Relaxed structures from a DFT study of W on Hf's site next to a vacancy of O in HfO2 (P21/c)

They can include metastable forms and reference structures, such as a clean host or a free molecule. Learned potentials proposed many of the starting structures, and made any amorphous part.

A periodic cell (Hf47O95W, charge +2, net moment 2 μB), relaxed in HSE06:
143
Lattice="-4.2489 10.3633 -5.2169 4.2489 10.3633 5.2169 11.0918 -5.1816 -5.2374" pbc="T T T"
W 7.78 5.397 -8.996
O 6.552 8.77 -7.761
O 6.671 3.95 -7.743
O 8.3 6.054 -7.181
O 8.5 0.915 -7.059
O 3.428 6.099 -7.078
O 8.478 11.2 -7.046
Hf 5.069 10.135 -6.774
Hf 5.017 4.869 -6.712
Hf 7.31 2.395 -6.314
Hf 2.19 7.559 -6.32
Hf 7.382 7.631 -6.218
O 9.002 -1.675 -6.064
O 3.871 3.451 -6
O 8.99 3.522 -6.005
O -1.212 8.666 -6.009
O 3.892 8.669 -6.021
O 9.065 8.66 -6.001
O 5.782 6.44 -5.499
O 10.857 1.283 -5.366
O 10.821 6.447 -5.359
O 10.861 11.652 -5.358
O 5.733 1.26 -5.341
O 0.624 6.446 -5.34
O 0.624 11.621 -5.331
O 5.745 11.61 -5.349
O 10.851 -3.931 -5.208
O 6.187 3.904 -5.104
O 1.105 9.103 -5.105
O 6.235 9.111 -5.123
O 2.963 6.865 -4.461
O 8.05 1.72 -4.449
O 8.088 6.882 -4.414
O -2.18 11.981 -4.447
O 2.938 12.071 -4.423
O 8.064 12.089 -4.428
Hf 9.705 -2.294 -4.271
Hf 4.642 7.993 -4.16
Hf 9.775 13.19 -4.151
Hf 4.638 2.781 -4.111
Hf 9.77 2.795 -4.148
Hf -0.467 7.993 -4.145
Hf 9.81 8.006 -4.116
Hf -0.441 13.165 -4.133
Hf 4.654 13.165 -4.14
Hf 6.854 0.227 -3.717
Hf 12.023 0.223 -3.738
Hf 1.765 5.394 -3.712
Hf 6.887 5.374 -3.714
Hf 11.986 5.387 -3.715
Hf 1.757 10.579 -3.7
Hf 6.879 10.59 -3.697
Hf 11.993 10.604 -3.715
Hf 6.865 15.758 -3.711
O 8.578 -0.839 -3.451
O 3.465 4.289 -3.406
O 8.586 4.289 -3.406
O -1.698 9.479 -3.379
O 3.453 9.457 -3.404
O 8.593 9.493 -3.421
O 3.481 14.668 -3.416
O 8.591 14.671 -3.403
O 10.44 1.271 -2.753
O 5.319 6.502 -2.791
O 5.302 1.33 -2.721
O 0.203 6.524 -2.738
O 10.432 6.513 -2.729
O 0.16 11.694 -2.722
O 5.295 11.693 -2.722
O 10.429 11.746 -2.731
O 5.323 16.875 -2.73
O 5.782 -1.329 -2.508
O 0.674 3.849 -2.51
O 5.786 3.842 -2.499
O 10.898 3.818 -2.513
O 0.618 9.045 -2.492
O 5.779 9.028 -2.515
O 10.904 9.043 -2.509
O 0.675 14.205 -2.509
O 5.796 14.212 -2.503
O 2.504 0.89 -1.821
O 7.625 0.876 -1.827
O 7.617 6.044 -1.826
O 2.508 6.067 -1.829
O 12.738 6.065 -1.823
O 2.489 11.23 -1.816
O 7.612 11.246 -1.819
O 2.51 16.426 -1.828
Hf -0.875 5.013 -1.56
Hf 4.22 -0.211 -1.529
Hf 9.329 4.95 -1.531
Hf 4.217 4.966 -1.539
Hf 4.212 10.138 -1.529
Hf -0.912 10.156 -1.523
Hf 9.323 10.158 -1.531
Hf -0.858 15.348 -1.528
Hf 4.219 15.325 -1.53
Hf 1.328 2.389 -1.102
Hf 6.447 2.372 -1.089
Hf 11.561 2.357 -1.096
Hf 1.328 7.568 -1.099
Hf 6.45 7.556 -1.113
Hf 11.523 7.551 -1.114
Hf 1.327 12.737 -1.089
Hf 6.397 12.717 -1.086
Hf 1.349 17.917 -1.102
O 3.024 3.463 -0.785
O 8.155 3.462 -0.799
O 13.292 3.456 -0.814
O 8.16 8.649 -0.813
O 3.028 8.655 -0.788
O 3.04 13.823 -0.805
O 4.881 6.441 -0.146
O 9.998 6.435 -0.123
O 4.848 11.612 -0.1
O 5.342 3.918 0.109
O 10.476 3.918 0.099
O 0.239 3.951 0.082
O 0.231 9.117 0.104
O 5.352 9.103 0.106
O 10.469 9.103 0.098
O 0.259 14.309 0.116
O 5.345 14.284 0.104
O 0.286 19.53 0.139
O 2.083 6.875 0.787
O 7.19 6.897 0.779
O 12.333 6.883 0.768
O 2.051 12.082 0.802
O 7.17 12.065 0.791
O 2.08 17.264 0.781
Hf 3.8 7.989 1.077
Hf 8.895 7.992 1.077
Hf 3.772 13.173 1.084
Hf 6.024 5.396 1.499
Hf 6.001 10.573 1.529
O 2.582 4.247 1.833
O 2.604 9.479 1.822
O 7.713 9.483 1.808
O 2.611 14.69 1.799
O 4.443 6.502 2.476
O 4.419 11.704 2.541
O 4.91 9.025 2.728
Hf 3.34 10.149 3.691

A periodic cell (Hf47O95W, charge +1, net moment 1 μB), relaxed in HSE06:
143
Lattice="-4.2489 10.3633 -5.2169 4.2489 10.3633 5.2169 11.0918 -5.1816 -5.2374" pbc="T T T"
W 7.704 5.458 -8.945
O 6.685 3.917 -7.741
O 6.596 8.925 -7.748
O 8.399 6.021 -7.128
O 3.417 6.095 -7.073
O 8.487 0.886 -7.046
O 8.477 11.214 -7.045
Hf 5.067 4.918 -6.754
Hf 5.075 10.143 -6.761
Hf 7.313 2.388 -6.317
Hf 2.188 7.557 -6.314
Hf 7.343 7.566 -6.336
O 9.037 -1.72 -6.04
O 3.899 3.463 -6.022
O 9.009 3.489 -6.008
O 9.043 8.631 -6.044
O -1.217 8.665 -6.008
O 3.89 8.669 -6.022
O 5.764 6.45 -5.466
O 10.854 1.261 -5.354
O 10.837 6.437 -5.36
O 10.857 11.647 -5.358
O 10.859 -3.936 -5.255
O 5.74 1.258 -5.345
O 0.621 6.446 -5.337
O 0.62 11.624 -5.334
O 5.742 11.621 -5.345
O 6.207 3.919 -5.116
O 1.098 9.108 -5.105
O 6.229 9.109 -5.128
O 2.957 6.876 -4.45
O 8.071 6.875 -4.458
O 8.052 1.716 -4.441
O -2.215 12.011 -4.41
O 2.937 12.076 -4.427
O 8.064 12.083 -4.434
Hf 9.766 -2.359 -4.187
Hf 4.655 7.996 -4.162
Hf 4.648 2.796 -4.131
Hf 9.769 2.799 -4.143
Hf -0.492 8.012 -4.13
Hf 9.775 7.989 -4.145
Hf -0.45 13.165 -4.129
Hf 4.653 13.171 -4.14
Hf 9.777 13.192 -4.148
Hf 6.871 0.217 -3.712
Hf 11.999 0.217 -3.723
Hf 1.757 5.404 -3.708
Hf 6.888 5.39 -3.723
Hf 11.984 5.392 -3.716
Hf 1.761 10.579 -3.703
Hf 6.878 10.583 -3.71
Hf 11.984 10.588 -3.712
Hf 6.871 15.764 -3.709
O 8.584 -0.868 -3.435
O 3.463 4.292 -3.41
O 8.586 4.295 -3.409
O -1.716 9.483 -3.37
O 3.465 9.471 -3.411
O 8.592 9.488 -3.428
O 3.474 14.669 -3.411
O 8.578 14.655 -3.412
O 5.317 6.505 -2.779
O 5.304 1.332 -2.729
O 10.431 1.307 -2.741
O 0.193 6.524 -2.729
O 10.428 6.517 -2.737
O 0.174 11.694 -2.727
O 5.302 11.696 -2.727
O 10.427 11.733 -2.735
O 5.315 16.877 -2.73
O 5.78 -1.332 -2.506
O 0.671 3.848 -2.503
O 5.784 3.845 -2.504
O 10.901 3.836 -2.509
O 0.638 9.04 -2.498
O 5.783 9.028 -2.511
O 10.903 9.038 -2.51
O 0.671 14.205 -2.507
O 5.789 14.215 -2.501
O 2.504 0.888 -1.817
O 7.622 0.881 -1.827
O 2.506 6.06 -1.823
O 7.625 6.061 -1.837
O 12.736 6.057 -1.826
O 2.497 11.234 -1.817
O 7.617 11.242 -1.825
O 2.506 16.433 -1.824
Hf 4.219 -0.211 -1.529
Hf -0.889 4.984 -1.536
Hf 4.215 4.961 -1.54
Hf 9.334 4.961 -1.534
Hf -0.904 10.138 -1.53
Hf 4.217 10.143 -1.53
Hf 9.33 10.153 -1.536
Hf -0.881 15.336 -1.527
Hf 4.218 15.33 -1.527
Hf 1.323 2.386 -1.1
Hf 6.443 2.375 -1.095
Hf 11.56 2.366 -1.096
Hf 1.325 7.559 -1.093
Hf 6.447 7.556 -1.11
Hf 11.55 7.558 -1.104
Hf 1.324 12.735 -1.089
Hf 6.425 12.73 -1.093
Hf 1.34 17.919 -1.092
O 3.029 3.452 -0.788
O 8.151 3.473 -0.801
O 13.293 3.454 -0.819
O 3.033 8.65 -0.798
O 8.157 8.654 -0.81
O 3.035 13.831 -0.801
O 4.88 6.439 -0.143
O 9.998 6.441 -0.124
O 4.862 11.618 -0.108
O 0.249 3.929 0.104
O 5.339 3.92 0.11
O 10.472 3.923 0.099
O 0.24 9.103 0.112
O 5.351 9.105 0.109
O 10.471 9.103 0.099
O 0.238 14.301 0.112
O 5.347 14.289 0.106
O 0.264 19.552 0.159
O 2.077 6.881 0.792
O 7.191 6.894 0.778
O 12.33 6.881 0.776
O 2.061 12.08 0.798
O 7.181 12.072 0.787
O 2.071 17.258 0.789
Hf 3.791 7.987 1.078
Hf 8.898 7.991 1.075
Hf 3.777 13.173 1.081
Hf 6.015 5.399 1.505
Hf 6.005 10.578 1.525
O 2.592 4.271 1.817
O 2.609 9.483 1.815
O 7.712 9.483 1.808
O 2.606 14.678 1.807
O 4.441 6.506 2.479
O 4.426 11.703 2.526
O 4.912 9.027 2.733
Hf 3.345 10.148 3.694

A periodic cell (Hf47O95W, net moment 2 μB), relaxed in HSE06:
143
Lattice="-4.2489 10.3633 -5.2169 4.2489 10.3633 5.2169 11.0918 -5.1816 -5.2374" pbc="T T T"
W 7.921 5.515 -8.564
O 6.235 6.5 -7.934
O 6.712 3.895 -7.72
O 6.648 9.022 -7.747
O 8.495 0.904 -7.06
O 3.384 6.068 -7.04
O 8.477 11.225 -7.037
Hf 5.084 10.145 -6.769
Hf 5.086 4.956 -6.748
Hf 7.309 2.382 -6.319
Hf 2.194 7.559 -6.314
Hf 7.301 7.561 -6.341
O 9.042 8.588 -6.092
O 8.988 -1.672 -6.024
O 3.904 3.47 -6.023
O 9.007 3.517 -6.006
O -1.206 8.656 -6.002
O 3.905 8.652 -6.024
O 10.764 -3.82 -5.448
O 5.741 1.257 -5.35
O 10.847 1.27 -5.356
O 10.851 6.432 -5.364
O 0.618 6.449 -5.334
O 5.739 6.442 -5.348
O 0.614 11.62 -5.331
O 5.736 11.616 -5.344
O 10.853 11.604 -5.35
O 6.208 3.919 -5.111
O 1.103 9.106 -5.102
O 6.237 9.092 -5.139
O 8.102 6.809 -4.545
O 8.057 1.712 -4.444
O 2.938 6.89 -4.426
O 2.934 12.079 -4.428
O 8.068 12.083 -4.442
O -2.233 12.061 -4.342
Hf 9.782 -2.39 -4.186
Hf 9.772 7.974 -4.167
Hf 9.806 13.225 -4.175
Hf 4.648 2.797 -4.139
Hf 9.765 2.811 -4.14
Hf -0.463 7.97 -4.144
Hf 4.654 7.985 -4.148
Hf -0.468 13.176 -4.117
Hf 4.651 13.175 -4.141
Hf 6.88 0.211 -3.711
Hf 11.983 0.22 -3.718
Hf 1.762 5.39 -3.698
Hf 6.87 5.389 -3.714
Hf 12.001 5.395 -3.7
Hf 1.763 10.582 -3.706
Hf 6.885 10.592 -3.725
Hf 11.979 10.588 -3.716
Hf 6.88 15.762 -3.706
O 8.586 -0.879 -3.424
O 3.465 4.289 -3.4
O 8.568 4.284 -3.4
O 3.469 9.483 -3.42
O 8.581 9.462 -3.446
O 3.468 14.67 -3.413
O 8.596 14.671 -3.402
O -1.682 9.468 -3.34
O 10.413 6.522 -2.751
O 5.308 1.332 -2.731
O 10.421 1.334 -2.741
O 0.2 6.513 -2.729
O 5.305 6.508 -2.737
O 0.182 11.685 -2.725
O 5.308 11.697 -2.741
O 10.426 11.732 -2.74
O 5.313 16.879 -2.732
O 5.786 -1.334 -2.502
O 0.662 3.836 -2.499
O 5.781 3.847 -2.498
O 10.889 3.852 -2.511
O 0.651 9.028 -2.493
O 5.786 9.027 -2.524
O 10.896 9.041 -2.517
O 0.669 14.205 -2.501
O 5.783 14.214 -2.505
O 7.636 6.09 -1.86
O 2.502 0.877 -1.812
O 7.621 0.882 -1.825
O 2.5 6.043 -1.806
O 12.721 6.065 -1.833
O 2.501 11.235 -1.82
O 7.622 11.241 -1.841
O 2.502 16.43 -1.82
Hf 4.213 -0.213 -1.53
Hf 4.207 4.947 -1.515
Hf -0.898 4.972 -1.527
Hf 9.331 4.967 -1.538
Hf -0.854 10.135 -1.506
Hf 4.224 10.148 -1.542
Hf 9.333 10.152 -1.547
Hf -0.893 15.335 -1.528
Hf 4.208 15.339 -1.535
Hf 1.289 2.351 -1.093
Hf 6.437 2.375 -1.094
Hf 11.559 2.377 -1.092
Hf 1.333 7.55 -1.082
Hf 6.438 7.559 -1.105
Hf 11.552 7.561 -1.106
Hf 1.331 12.739 -1.09
Hf 6.44 12.738 -1.104
Hf 1.303 17.959 -1.079
O 3.025 3.442 -0.773
O 8.141 3.481 -0.8
O 13.226 3.503 -0.814
O 3.041 8.649 -0.81
O 8.15 8.661 -0.813
O 3.039 13.831 -0.808
O 4.875 6.437 -0.124
O 9.989 6.441 -0.13
O 4.875 11.624 -0.137
O 0.208 19.44 0.033
O 0.242 3.948 0.104
O 5.343 3.922 0.116
O 10.459 3.926 0.105
O 0.251 9.101 0.122
O 5.355 9.11 0.086
O 10.458 9.11 0.098
O 0.23 14.279 0.112
O 5.352 14.293 0.105
O 2.07 6.903 0.799
O 7.192 6.891 0.773
O 12.301 6.9 0.782
O 2.068 12.083 0.791
O 7.191 12.071 0.776
O 2.073 17.265 0.796
Hf 3.789 7.997 1.079
Hf 8.902 7.991 1.07
Hf 3.786 13.172 1.077
Hf 6.008 5.409 1.522
Hf 6.009 10.575 1.506
O 2.613 4.322 1.797
O 2.612 9.488 1.813
O 7.723 9.483 1.806
O 2.605 14.673 1.804
O 4.431 6.52 2.493
O 4.454 11.69 2.459
O 4.936 9.035 2.683
Hf 3.378 10.161 3.717

A periodic cell (Hf47O95W, charge -1, net moment 3 μB), relaxed in HSE06:
143
Lattice="-4.2489 10.3633 -5.2169 4.2489 10.3633 5.2169 11.0918 -5.1816 -5.2374" pbc="T T T"
W 7.687 5.434 -8.9
O 6.671 3.857 -7.757
O 6.717 9.054 -7.762
O 8.48 6.081 -7.094
O 8.491 11.25 -7.056
O 8.483 0.879 -7.046
O 3.337 6.04 -7.025
Hf 5.105 4.996 -6.801
Hf 5.086 10.105 -6.773
Hf 7.278 7.539 -6.393
Hf 7.303 2.383 -6.328
Hf 2.178 7.548 -6.302
O 9.024 -1.721 -6.02
O 3.916 3.474 -6.04
O 9.007 3.482 -6.013
O -1.211 8.652 -6.018
O 3.857 8.672 -5.996
O 9.019 8.657 -6.049
O 5.743 1.257 -5.354
O 10.849 1.256 -5.353
O 5.743 6.429 -5.367
O 10.852 6.438 -5.359
O 10.849 11.626 -5.356
O 10.82 -3.93 -5.274
O 0.612 6.434 -5.331
O 0.634 11.619 -5.347
O 5.74 11.613 -5.35
O 6.226 3.925 -5.131
O 1.087 9.108 -5.099
O 6.208 9.1 -5.132
O 8.058 6.876 -4.469
O 8.051 1.716 -4.439
O 2.931 6.894 -4.42
O -2.167 12.061 -4.434
O 2.94 12.076 -4.432
O 8.056 12.081 -4.437
Hf 4.659 2.813 -4.157
Hf 4.65 7.989 -4.154
Hf 9.749 7.984 -4.17
Hf 9.781 13.197 -4.158
Hf 9.817 -2.451 -4.079
Hf 9.766 2.805 -4.144
Hf -0.493 8.006 -4.122
Hf -0.478 13.156 -4.14
Hf 4.652 13.168 -4.147
Hf 6.894 0.207 -3.706
Hf 11.985 0.211 -3.728
Hf 1.749 5.398 -3.696
Hf 6.88 5.401 -3.728
Hf 11.984 5.399 -3.712
Hf 1.761 10.578 -3.703
Hf 6.873 10.58 -3.722
Hf 11.98 10.578 -3.712
Hf 6.863 15.766 -3.704
O 8.604 -0.879 -3.422
O 3.471 4.305 -3.419
O 8.588 4.301 -3.416
O -1.691 9.456 -3.361
O 3.472 9.484 -3.406
O 8.582 9.483 -3.428
O 3.468 14.664 -3.416
O 8.578 14.676 -3.431
O 5.314 1.332 -2.741
O 10.423 1.334 -2.741
O 0.191 6.524 -2.721
O 5.308 6.511 -2.746
O 10.422 6.516 -2.744
O 0.196 11.694 -2.732
O 5.308 11.695 -2.735
O 10.418 11.707 -2.745
O 5.286 16.878 -2.735
O 5.778 -1.338 -2.503
O 0.669 3.844 -2.496
O 5.787 3.845 -2.514
O 10.9 3.849 -2.509
O 0.666 9.041 -2.494
O 5.787 9.028 -2.513
O 10.895 9.032 -2.509
O 0.675 14.208 -2.498
O 5.776 14.207 -2.505
O 2.512 0.882 -1.831
O 7.629 0.875 -1.825
O 2.504 6.054 -1.812
O 7.623 6.066 -1.836
O 12.733 6.055 -1.822
O 2.51 11.246 -1.817
O 7.616 11.237 -1.83
O 2.502 16.422 -1.821
Hf 4.218 -0.215 -1.531
Hf -0.901 4.947 -1.507
Hf 4.22 4.96 -1.538
Hf 9.336 4.971 -1.539
Hf -0.912 10.141 -1.537
Hf 9.334 10.148 -1.542
Hf 4.224 10.15 -1.533
Hf -0.9 15.328 -1.528
Hf 4.213 15.331 -1.528
Hf 1.327 2.363 -1.059
Hf 6.444 2.371 -1.105
Hf 11.552 2.365 -1.104
Hf 1.323 7.558 -1.09
Hf 6.44 7.555 -1.104
Hf 11.575 7.565 -1.087
Hf 1.323 12.738 -1.09
Hf 6.452 12.746 -1.097
Hf 1.322 17.929 -1.088
O 3.04 3.456 -0.814
O 8.153 3.472 -0.811
O 13.265 3.469 -0.821
O 3.04 8.655 -0.807
O 8.152 8.651 -0.812
O 3.037 13.832 -0.795
O 4.873 6.44 -0.131
O 9.985 6.442 -0.126
O 4.874 11.624 -0.111
O 0.258 3.919 0.11
O 5.35 3.924 0.099
O 10.463 3.926 0.1
O 0.238 9.105 0.116
O 5.355 9.11 0.1
O 10.464 9.106 0.103
O 0.24 14.288 0.114
O 5.351 14.286 0.11
O 0.245 19.486 0.094
O 2.073 6.91 0.79
O 7.184 6.893 0.781
O 12.296 6.89 0.803
O 2.073 12.076 0.799
O 7.194 12.079 0.781
O 2.068 17.248 0.787
Hf 3.785 7.993 1.077
Hf 8.898 7.989 1.073
Hf 3.787 13.171 1.089
Hf 6.002 5.394 1.513
Hf 6.008 10.585 1.52
O 2.63 4.326 1.789
O 2.61 9.49 1.814
O 7.716 9.485 1.799
O 2.604 14.665 1.815
O 4.446 6.524 2.483
O 4.433 11.697 2.521
O 4.922 9.035 2.709
Hf 3.358 10.145 3.706

A periodic cell (Hf47O95W, charge -1, net moment 3 μB), relaxed in HSE06:
143
Lattice="-4.2489 10.3633 -5.2169 4.2489 10.3633 5.2169 11.0918 -5.1816 -5.2374" pbc="T T T"
W 7.877 5.516 -8.463
O 6.094 6.54 -7.912
O 6.685 3.864 -7.712
O 6.662 9.036 -7.74
O 8.489 0.891 -7.055
O 3.356 6.046 -7.024
O 8.477 11.229 -7.033
Hf 5.087 10.139 -6.765
Hf 5.098 4.972 -6.75
Hf 7.311 7.534 -6.359
Hf 7.306 2.374 -6.319
Hf 2.188 7.554 -6.308
O 9.041 8.591 -6.091
O 8.984 -1.672 -6.031
O 3.907 3.465 -6.024
O 9.018 3.492 -6.028
O -1.189 8.631 -6.032
O 3.904 8.644 -6.027
O 10.742 -3.815 -5.464
O 10.847 1.266 -5.352
O 10.852 6.433 -5.367
O 5.74 1.254 -5.349
O 0.624 6.437 -5.333
O 5.735 6.443 -5.325
O 0.628 11.618 -5.336
O 5.735 11.623 -5.346
O 10.851 11.602 -5.347
O 6.212 3.919 -5.108
O 1.113 9.107 -5.105
O 6.22 9.108 -5.13
O 8.093 6.827 -4.528
O 8.055 1.714 -4.439
O 2.934 6.899 -4.415
O -2.204 12.079 -4.379
O 2.938 12.081 -4.426
O 8.064 12.084 -4.439
Hf 9.796 -2.401 -4.173
Hf 9.77 7.975 -4.17
Hf 9.803 13.226 -4.172
Hf 4.648 2.803 -4.141
Hf 9.767 2.811 -4.145
Hf -0.47 8.003 -4.133
Hf 4.656 7.988 -4.147
Hf -0.5 13.155 -4.127
Hf 4.651 13.176 -4.141
Hf 6.883 0.209 -3.706
Hf 11.982 0.219 -3.715
Hf 1.755 5.395 -3.693
Hf 6.869 5.394 -3.715
Hf 11.996 5.396 -3.706
Hf 1.76 10.582 -3.702
Hf 6.882 10.591 -3.726
Hf 11.982 10.59 -3.716
Hf 6.88 15.765 -3.702
O 8.592 -0.878 -3.422
O 3.471 4.302 -3.407
O 8.573 4.292 -3.412
O -1.569 9.539 -3.414
O 3.477 9.493 -3.421
O 8.582 9.467 -3.446
O 3.467 14.673 -3.415
O 8.588 14.672 -3.405
O 10.409 6.521 -2.753
O 5.31 1.334 -2.732
O 10.419 1.339 -2.74
O 0.197 6.522 -2.723
O 5.306 6.513 -2.728
O 0.205 11.699 -2.717
O 5.312 11.698 -2.741
O 10.421 11.719 -2.741
O 5.303 16.88 -2.734
O 5.788 -1.336 -2.503
O 0.662 3.836 -2.493
O 5.784 3.849 -2.5
O 10.888 3.853 -2.51
O 0.692 9.033 -2.479
O 5.789 9.026 -2.517
O 10.894 9.038 -2.518
O 0.669 14.212 -2.493
O 5.778 14.212 -2.504
O 7.632 6.083 -1.853
O 2.507 0.868 -1.82
O 7.621 0.878 -1.82
O 2.499 6.044 -1.801
O 12.711 6.058 -1.832
O 2.513 11.241 -1.816
O 7.619 11.236 -1.834
O 2.492 16.416 -1.809
Hf 4.215 -0.216 -1.528
Hf 4.211 4.95 -1.515
Hf -0.894 4.965 -1.523
Hf 9.332 4.969 -1.539
Hf -0.87 10.14 -1.533
Hf 4.226 10.149 -1.54
Hf 9.334 10.15 -1.547
Hf -0.892 15.333 -1.527
Hf 4.207 15.339 -1.53
Hf 1.303 2.334 -1.06
Hf 6.435 2.376 -1.091
Hf 11.558 2.379 -1.093
Hf 1.33 7.555 -1.081
Hf 6.435 7.556 -1.099
Hf 11.556 7.561 -1.103
Hf 1.33 12.741 -1.092
Hf 6.445 12.743 -1.102
Hf 1.304 17.962 -1.074
O 3.034 3.448 -0.793
O 8.145 3.479 -0.805
O 13.223 3.503 -0.813
O 3.049 8.647 -0.808
O 8.151 8.653 -0.817
O 3.046 13.826 -0.806
O 4.871 6.437 -0.117
O 9.981 6.441 -0.133
O 4.879 11.623 -0.136
O 0.203 19.44 0.038
O 0.242 3.95 0.109
O 5.347 3.922 0.112
O 10.458 3.93 0.106
O 0.248 9.099 0.126
O 5.358 9.108 0.091
O 10.456 9.111 0.098
O 0.233 14.28 0.115
O 5.355 14.288 0.111
O 2.067 6.912 0.807
O 7.185 6.892 0.782
O 12.285 6.909 0.786
O 2.068 12.084 0.796
O 7.191 12.076 0.78
O 2.062 17.284 0.81
Hf 3.788 7.999 1.084
Hf 8.9 7.989 1.071
Hf 3.792 13.17 1.084
Hf 5.998 5.399 1.526
Hf 6.011 10.577 1.506
O 2.622 4.341 1.794
O 2.612 9.492 1.811
O 7.731 9.489 1.796
O 2.609 14.678 1.799
O 4.431 6.526 2.498
O 4.456 11.684 2.458
O 4.936 9.037 2.686
Hf 3.377 10.165 3.72

A periodic cell (Hf47O95W, charge -2, net moment 2 μB), relaxed in HSE06:
143
Lattice="-4.2489 10.3633 -5.2169 4.2489 10.3633 5.2169 11.0918 -5.1816 -5.2374" pbc="T T T"
W 7.928 5.583 -8.317
O 6.02 6.554 -7.922
O 6.718 3.888 -7.717
O 6.663 9.047 -7.739
O 8.484 0.881 -7.056
O 3.348 6.035 -7.02
O 8.481 11.24 -7.037
Hf 5.124 4.989 -6.754
Hf 5.092 10.131 -6.758
Hf 7.332 7.486 -6.393
Hf 7.315 2.378 -6.322
Hf 2.187 7.547 -6.309
O -1.18 8.612 -6.056
O 9.044 8.607 -6.079
O 8.975 -1.67 -6.034
O 3.914 3.469 -6.022
O 9.041 3.452 -6.033
O 3.894 8.64 -6.031
O 10.723 -3.805 -5.491
O 5.74 1.255 -5.351
O 10.856 6.434 -5.366
O 5.731 11.645 -5.353
O 10.847 1.252 -5.349
O 0.625 6.427 -5.336
O 5.722 6.447 -5.308
O 0.623 11.614 -5.339
O 10.846 11.593 -5.346
O 6.219 3.916 -5.107
O 1.113 9.106 -5.118
O 6.174 9.151 -5.108
O 8.089 6.835 -4.514
O 8.053 1.71 -4.438
O 2.927 6.901 -4.412
O -2.221 12.071 -4.356
O 2.937 12.078 -4.429
O 8.066 12.085 -4.442
Hf 9.797 -2.411 -4.168
Hf 4.662 7.992 -4.15
Hf 9.766 7.975 -4.177
Hf 9.809 13.236 -4.178
Hf 4.652 2.806 -4.144
Hf 9.773 2.812 -4.147
Hf -0.47 8.009 -4.133
Hf -0.509 13.149 -4.12
Hf 4.648 13.173 -4.143
Hf 6.887 0.207 -3.706
Hf 11.978 0.214 -3.713
Hf 1.752 5.399 -3.69
Hf 6.869 5.4 -3.721
Hf 11.986 5.389 -3.717
Hf 1.758 10.569 -3.7
Hf 6.879 10.595 -3.73
Hf 11.982 10.59 -3.719
Hf 6.884 15.762 -3.698
O -1.563 9.524 -3.455
O 8.587 -0.884 -3.42
O 3.467 4.301 -3.404
O 8.572 4.292 -3.415
O 3.481 9.494 -3.42
O 8.581 9.474 -3.444
O 3.465 14.67 -3.418
O 8.588 14.663 -3.398
O 10.404 6.519 -2.756
O 5.31 1.331 -2.734
O 10.42 1.339 -2.74
O 0.188 6.515 -2.72
O 5.302 6.512 -2.721
O 0.225 11.703 -2.728
O 5.314 11.697 -2.744
O 10.424 11.732 -2.741
O 5.299 16.875 -2.738
O 5.786 -1.342 -2.509
O 0.66 3.827 -2.49
O 5.779 3.847 -2.499
O 10.881 3.856 -2.5
O 0.716 9.023 -2.496
O 5.793 9.023 -2.509
O 10.89 9.039 -2.52
O 0.666 14.21 -2.49
O 5.774 14.208 -2.502
O 7.627 6.08 -1.85
O 2.503 0.859 -1.816
O 7.619 0.876 -1.819
O 2.493 6.044 -1.798
O 12.706 6.059 -1.841
O 2.523 11.241 -1.818
O 7.619 11.237 -1.828
O 2.488 16.402 -1.809
Hf -0.932 10.163 -1.59
Hf 4.215 -0.222 -1.53
Hf 4.202 4.946 -1.513
Hf -0.895 4.959 -1.521
Hf 9.328 4.969 -1.539
Hf 4.229 10.146 -1.542
Hf 9.333 10.151 -1.548
Hf -0.895 15.329 -1.522
Hf 4.205 15.334 -1.529
Hf 1.294 2.323 -1.054
Hf 6.431 2.371 -1.09
Hf 11.555 2.38 -1.094
Hf 1.315 7.568 -1.079
Hf 6.432 7.553 -1.099
Hf 11.555 7.558 -1.108
Hf 1.327 12.728 -1.091
Hf 6.454 12.748 -1.1
Hf 1.302 17.962 -1.077
O 3.029 3.439 -0.788
O 8.139 3.481 -0.806
O 13.202 3.521 -0.806
O 3.051 8.643 -0.81
O 8.151 8.651 -0.82
O 3.047 13.82 -0.807
O 4.87 6.432 -0.116
O 9.974 6.444 -0.137
O 4.886 11.62 -0.139
O 0.186 19.413 -0.001
O 0.245 3.941 0.108
O 5.34 3.917 0.115
O 10.451 3.936 0.111
O 5.359 9.106 0.088
O 10.453 9.112 0.095
O 0.244 14.277 0.117
O 5.356 14.285 0.114
O 0.265 9.072 0.156
O 2.072 6.904 0.805
O 7.182 6.893 0.785
O 12.273 6.907 0.779
O 2.077 12.071 0.792
O 7.192 12.08 0.784
O 2.062 17.275 0.802
Hf 3.783 7.996 1.081
Hf 8.902 7.986 1.068
Hf 3.792 13.166 1.082
Hf 5.994 5.395 1.528
Hf 6.011 10.574 1.503
O 2.623 4.34 1.794
O 2.611 9.487 1.812
O 7.735 9.495 1.786
O 2.609 14.672 1.797
O 4.46 11.68 2.449
O 4.433 6.528 2.497
O 4.942 9.036 2.673
Hf 3.374 10.163 3.714
